Formula; Symmetry; Case; Method; Remark; Formation energy [eV]
tetragonal BaMg2As2; #139; neutral lithium interstitial (Li(i)), 45-atom simulation cell, with respect to the elemental phases; HSE06 hybrid DFT; doubtful: it includes the strain energy of another functional's geometry; 1.3
cubic Zr6PtPd; #200; neutral antisite palladium on the zirconium sublattice (Pd(Zr)), 32-atom simulation cell, with respect to the elemental phases; PET-MAD-S 1.6 (machine-learned potential); -; -0.7
Sn2Si5C2Ge5; P1; neutral C vacancy (next to 3 Si and 1 Sn), 28-atom cell, from the pure elements; HSE06 hybrid DFT; doubtful: it includes the strain energy of another functional's geometry; -1.1
monoclinic Ga7As3Sb4; #8; neutral vacancy on the arsenic sublattice (V(As)) (site 2 of 3), 42-atom simulation cell, with respect to the elemental phases; r2SCAN meta-GGA; doubtful: a label or description may not fit the structure that was computed; 3.0
orthorhombic HgZnTe2; #33; neutral vacancy on the tellurium sublattice (V(Te)) (site 1 of 2), 32-atom simulation cell, with respect to the elemental phases; DFT-LDA; doubtful: it includes the strain energy of another functional's geometry; 2.9
cubic V3Mo; #225; neutral vacancy on the molybdenum sublattice (v(Mo)), in the vanadium-rich limit, using a cell of 32 atoms; DFT (PBEsol); -; 3.3
Sc3Pt2Au; P4/mmm; neutral Au-on-Pt antisite, 24-atom cell, from the pure elements; r2SCAN+SOC; -; 0.8
tetragonal Ga3As2Sb; #115; neutral vacancy on the antimony sublattice (V(Sb)), 24-atom simulation cell, with respect to the elemental phases; WC; doubtful: it includes the strain energy of another functional's geometry; 2.4
monoclinic BaMg2Sb2; #15; neutral oxygen interstitial (O(i)), 40-atom simulation cell, with respect to the elemental phases; DFT (PBEsol); -; -2.7
rhombohedral CsNa2Bi; #166; neutral hydrogen interstitial (H(i)), 32-atom simulation cell, with respect to the elemental phases; MACE-MPA-0 (machine-learned potential); -; 0.2
tetragonal Fe2IrCo5; #139; neutral antisite cobalt on the iron sublattice (Co(Fe)), 32-atom simulation cell, with respect to the elemental phases; r2SCAN meta-GGA; -; 0.4
orthorhombic Mg2Cu; #70; neutral antisite copper on the magnesium sublattice (Cu(Mg)) (site 2 of 2), in the copper-rich limit, using a cell of 36 atoms; r2SCAN meta-GGA; -; 0.3
Hf3Ti2S4Se6; -; neutral Ti vacancy (next to 4 S and 2 Se) in a sheet, 30-atom cell, from the pure elements; MACE-MPA-0 (machine-learned potential); doubtful: the cell, or its vacuum, may be too small for this result; 5.2
trigonal Mg3NiIn3Ge2; #157; neutral antisite germanium on the magnesium sublattice (Ge(Mg)), 27-atom simulation cell, with respect to the elemental phases; PET-OMat-S (machine-learned potential); doubtful: it relaxed to a cell whose proportions differ from the given one's by over 8%; 0.8
tetragonal Cr2Pd9Sb; #123; neutral carbon interstitial (C(i)), 24-atom simulation cell, with respect to the elemental phases; r2SCAN meta-GGA; -; 1.5
CsCl-type YIn; -; neutral carbon interstitial (C(i)), in the yttrium-rich limit, using a cell of 32 atoms; r2SCAN meta-GGA; -; 0.3
trigonal Au3Cu4InSn8; #156; neutral vacancy on the tin sublattice (V(Sn)) (site 4 of 8), 48-atom simulation cell, with respect to the elemental phases; AM05; doubtful: it includes the strain energy of another functional's geometry; 2.0
monoclinic Au4Cu; #12; neutral vacancy on the copper sublattice (V(Cu)), in the gold-rich limit, using a cell of 30 atoms; r2SCAN meta-GGA; -; 0.5
tetragonal SrPd2InSi; #129; neutral antisite palladium on the indium sublattice (Pd(In)), 30-atom simulation cell, with respect to the elemental phases; r2SCAN+D3(BJ); -; 0.2
rhombohedral Mg2STe; #160; neutral sulfur self-interstitial (S(i)), 64-atom simulation cell, with respect to the elemental phases; DFT-LDA; doubtful: it includes the strain energy of another functional's geometry; 0.0
orthorhombic HfTi2SiO8; #44; neutral vacancy on the titanium sublattice (V(Ti)) (site 2 of 2), 48-atom simulation cell, with respect to the elemental phases; r2SCAN meta-GGA; doubtful: the cell's symmetry or starting geometry may have kept it from a lower structure; 14.8
rhombohedral Ga8P3As5; #160; neutral vacancy on the arsenic sublattice (V(As)) (site 1 of 5), 48-atom simulation cell, with respect to the elemental phases; r2SCAN+D3(BJ); doubtful; 3.7
trigonal Cd2ZnSSe2; #156; neutral vacancy on the selenium sublattice (V(Se)) (site 2 of 4), 36-atom simulation cell, with respect to the elemental phases; PET-MAD-S 1.6 (machine-learned potential); -; 2.7
rhombohedral Ti2GaC; #166; neutral vacancy on the gallium sublattice (V(Ga)), 64-atom simulation cell, with respect to the elemental phases; DFT (PBEsol); -; 2.3
orthorhombic PbCd3SSe3; #25; neutral vacancy on the selenium sublattice (V(Se)) (next to 3 Cd and 1 Pb), 32-atom simulation cell, with respect to the elemental phases; PET-OMAD-S (machine-learned potential); -; 2.0
orthorhombic ScNiAlO4; #74; neutral vacancy on the nickel sublattice (V(Ni)), 28-atom simulation cell, with respect to the elemental phases; DFT-LDA; "not the ground state; doubtful: it includes the strain energy of another functional's geometry"; 1.3
MgZrGa6; P4/mmm; neutral Mg-on-Ga antisite (site 1 of 2), 32-atom cell, from the pure elements; OFR2; doubtful: it includes the strain energy of another functional's geometry; 0.0
orthorhombic Cd2Hg2SeTe3; #25; neutral vacancy on the tellurium sublattice (V(Te)) (site 1 of 2), 32-atom simulation cell, with respect to the elemental phases; MS-B86bl; doubtful: it includes the strain energy of another functional's geometry; 1.6
tetragonal MgIn5Se8; #119; neutral vacancy on the indium sublattice (V(In)) (6-fold site), 28-atom simulation cell, with respect to the elemental phases; HSE06 hybrid DFT; doubtful: it includes the strain energy of another functional's geometry; 2.1
Nb5S2; P-1; neutral C interstitial, 28-atom cell, S-rich; HSE06 hybrid DFT; doubtful: it includes the strain energy of another functional's geometry; -0.7
cubic AuAl7; #225; neutral carbon interstitial (C(i)), in the gold-rich limit, using a cell of 64 atoms; optB88-vdW; doubtful: it includes the strain energy of another functional's geometry; 0.9
triclinic Pb7STe6; #2; neutral vacancy on the lead sublattice (V(Pb)) (site 1 of 4), 28-atom simulation cell, with respect to the elemental phases; rev-vdW-DF2; doubtful: it includes the strain energy of another functional's geometry; 2.2